{"formula": "hydroxylated anatase TiO2(001) with 4.7 terminal OH/nm²", "case": "etch step HF(g) → F (on 1 Ti) + H (on 1 O) (HF splitting its H-F bond, starting over Ti and O), A = 1.28 nm² per surface cell", "xc": "RPBE//r2SCAN+rVV10", "remark": "not checked against measurements", "ΔE_ads before reaction (negative if bound) [eV]": -0.03, "reaction energy with the separated reactants as the zero of energy [eV]": 0.00}
{"formula": "2×1 reconstruction of the clean Si(001) surface", "case": "reaction AsH3(g) → AsH2* + H* (dissociative adsorption) at neighbouring atoms of two dimers in one row (bare Si and bare Si), lateral cell area of 2.36 nm²", "xc": "r2SCAN+rVV10", "remark": "not checked against measurements", "adsorption energy of the reactant before it reacts (negative values mean binding) [eV]": -1.01}
{"formula": "amorphous SiO2 with 4.1 OH groups per square nanometer", "case": "reaction O-H* + SiH3(NSi2H6) → O-SiH2(NSi2H6)* + H2 (first ligand exchange), lateral cell area of 1.45 nm²", "xc": "r2SCAN+rVV10", "remark": "not checked against measurements; one patch of a glass that a learned potential made", "adsorption energy of the reactant before it reacts (negative values mean binding) [eV]": -0.69, "overall reaction energy, from separated reactants to separated products [eV]": -1.36, "best-site reaction energy including product desorption, from separated reactants to separated products (best of the sites found) [eV]": -1.56, "reaction energy to the adsorbed product state, referenced to the separated reactants, before desorption [eV]": -1.41, "energy needed to release the adsorbed product into the gas phase [eV]": 0.05}
{"formula": "Si0.5Ge0.5(100) with Si–OH and Ge–H on every dimer, alternating between the two sides of the row", "case": "etch step (*Ge)(*GeH)(*Si)Si(OH) + HBr(g) → (*Ge)(*GeH)(*Si)SiBr + H2O(g) (HBr replacing OH), reactant geometry at Si: r(Si–O) = 1.66, r(Si–Si) = 2.36, r(Si–Ge) = 2.40 and 2.47 Å, scissile bond 1.66 Å, A_cell = 1.22 nm²", "xc": "rev-vdW-DF2//r2SCAN+rVV10", "remark": "not checked against measurements; one random arrangement of the alloy", "ΔE_ads prior to reaction (< 0 when bound) [eV]": -0.46, "energy of the separated products relative to the separated reactants [eV]": -0.35, "E(adsorbed products) − E(separated reactants) [eV]": -0.71, "energy required to desorb the volatile reaction product [eV]": 0.36}
{"formula": "β-Si3N4(0001) surface with 6.0 NH2 groups and 6.0 NH groups per nm²", "case": "etch step (*N)2(*NH)SiBr + HF(g) → (*N)2(*NH)SiF + HBr(g) (HF replacing Br), 1.50 nm² slab model", "xc": "r2SCAN+rVV10", "remark": "not checked against measurements", "ΔE_ads prior to reaction (< 0 when bound) [eV]": -0.76, "energy of the separated products relative to the separated reactants [eV]": -0.62, "E(adsorbed products) − E(separated reactants) [eV]": -0.98, "energy required to desorb the volatile reaction product [eV]": 0.36}
{"formula": "fluorinated (-111) facet of m-HfO2 carrying 18.3 F per square nanometre", "case": "ligand transfer F* + AlCl(CH3)2 → CH3* + AlFCl(CH3), which hands CH3 to a top Hf atom (originally bonded to 5 F and 3 O), A = 1.31 nm² per surface cell", "xc": "rev-vdW-DF2//r2SCAN+rVV10", "remark": "not checked against measurements; the starting site has a lower form; the surface is metastable, as it has a lower form", "ΔE_ads before reaction (negative if bound) [eV]": -1.16}
{"formula": "amorphous InGaZnO4 with 6.9 OH groups per square nanometer", "case": "reaction O-AlMe2* + H2O → O-AlMe(OH)* + CH4 (co-reactant's ligand exchange; following O-H* + AlMe3 → O-AlMe2* + CH4; the grafted Al is bonded to one O and one OH of the surface), lateral cell area of 1.16 nm²", "xc": "r2SCAN+rVV10", "remark": "not checked against measurements; one patch of a glass that a learned potential made", "adsorption energy of the reactant before it reacts (negative values mean binding) [eV]": -0.93, "best-site reaction energy including product desorption, from separated reactants to separated products (best of the sites found) [eV]": -1.79}
{"formula": "clean (11-20) surface of AlN", "case": "reaction H2O(g) → OH* + H* (dissociative adsorption; OH goes to the Al atom and H to the N atom) at two bonded surface atoms (bare Al and bare N), lateral cell area of 1.07 nm²", "xc": "r2SCAN+rVV10", "remark": "not checked against measurements", "adsorption energy of the reactant before it reacts (negative values mean binding) [eV]": -1.97, "reaction energy at the most stable site found, from separated reactants to product [eV]": -2.24}
{"formula": "otherwise H-passivated 4H-SiC(000-1) surface with bilayer-high steps", "case": "reaction Al(CH3)3(g) → Al(CH3)2* + CH3* (dissociative adsorption; Al(CH3)2 goes to the C atom and CH3 to the Si atom) at an atom of a step's edge and a top atom bonded to it (bare Si and bare C), lateral cell area of 2.62 nm²", "xc": "HSE06-D3(BJ)//r2SCAN+rVV10", "remark": "not checked against measurements", "adsorption energy of the reactant before it reacts (negative values mean binding) [eV]": -1.81, "reaction energy with the separated reactants as the zero of energy, to the product [eV]": -3.51}
{"formula": "Cl/Ge(111)", "case": "reaction SiH2Cl2(g) + Cl* → H* + SiHCl3(g) (exchange with a surface group; the two bonds swap partners) at a surface Ge atom, lateral cell area of 1.25 nm²", "xc": "r2SCAN+rVV10", "remark": "not checked against measurements", "adsorption energy of the reactant before it reacts (negative values mean binding) [eV]": -0.24, "overall reaction energy, from separated reactants to separated products [eV]": -0.34, "reaction energy to the adsorbed product state, referenced to the separated reactants, before desorption [eV]": -0.62, "energy needed to release the adsorbed product into the gas phase [eV]": 0.28}
{"formula": "clean (2×4)-reconstructed (001) surface of GaP with mixed dimers", "case": "reaction AsH3(g) → AsH2* + H* (dissociative adsorption; AsH2 goes to the Ga atom and H to the P atom) at the two atoms of one dimer (bare Ga and bare P), lateral cell area of 2.36 nm²", "xc": "ωB97M-V//r2SCAN+rVV10", "remark": "not checked against measurements", "adsorption energy of the reactant before it reacts (negative values mean binding) [eV]": -0.52, "reaction energy with the separated reactants as the zero of energy, to the product [eV]": -1.12}
{"formula": "clean GaN(10-10), with one Sc atom in the nearest like top site that isn't bonded to the site", "case": "reaction NH3(g) → NH2* + H* (dissociative adsorption; NH2 goes to the Ga atom and H to the N atom) at two bonded surface atoms (bare Ga and bare N), 1.32 nm² cell", "xc": "r2SCAN+rVV10", "remark": "not checked against measurements; the adsorbed state is at another site", "adsorption energy of the reactant before it reacts (negative values mean binding) [eV]": -1.62}